Nb2RhCo (space group P4/mmm) by PET-OMat-S (machine-learned potential) → incompressibility 198 GPa
Au5Pd7 (space group C2/m) by DFT (PBEsol) → incompressibility 191 GPa
AlIn4P4Sb (space group I-4m2) by DFT (PBEsol) → incompressibility 64 GPa
In2PSb (space group P-3m1) by DFT (PBEsol) → incompressibility 66 GPa